r2SCAN+D3(BJ) run on C4H20B4Cl2P2O6 [P-1, No. 2] (remark: doubtful) finished: me* = 8.54 mₑ
r²SCAN run on YScTl2Se4 [P2/m, No. 10] (remark: doubtful) finished: me* = 0.86 mₑ
r²SCAN run on K2MoOCl5 [I4mm, No. 107] (remark: doubtful) finished: me* = 1.98 mₑ
HSE run on AlSiO3 [P-31m, No. 162], -2% uniaxial strain along [1-100] (remark: doubtful) finished: me* = 2.40 mₑ
HISS run on Lu2Cu2SrPbS6 [Amm2, No. 38], +1.5% uniaxial strain along [100] (remark: doubtful) finished: me* = 0.59 mₑ
r²SCAN run on Ga2Te5 [I4/m, No. 87], +2% uniaxial strain along [100] (remark: doubtful) finished: me* = 0.21 mₑ
HSE run on Cd3HgS3Se [Amm2, No. 38] finished: me* = 0.12 mₑ
GGA-PBEsol run on Li12As2BiP [Imm2, No. 44], -1.2% uniaxial strain along [010] finished: me* = 0.28 mₑ
GGA-PBEsol run on Cs2TeO2F4 [I4/mmm, No. 139] finished: me* = 0.91 mₑ
TASK run on TiO2 [P63/mmc, No. 194] finished: me* = 1.03 mₑ; vs experiment: TiO2 (anatase, I41/amd): electron mass 1 m_e (single crystal)
rVV10 run on C6FI2N3O6 [C2, No. 5] (remark: doubtful) finished: me* = 3.39 mₑ
GGA-PBEsol run on Ta4Os2NiPdSn4 [I-4, No. 82] finished: me* = 0.65 mₑ
r²SCAN run on NiCdF6 [R-3] (remark: doubtful) finished: me* = 3.85 mₑ
rev-vdW-DF2 run on SnZnSSe [P3m1], +3% biaxial strain in the (0001) plane finished: me* = 0.13 mₑ
HSE run on open-framework Si (Si24), -0.8% uniaxial strain along [001] finished: me* = 0.28 mₑ; vs experiment: unstrained Si (phase not stated): electron mass 0.19 m_e (lowest value of the anisotropic mass)
rVV10 run on C6H4Br2O2Se [Pc, No. 7], at 1.5 GPa (remark: doubtful) finished: me* = 0.90 mₑ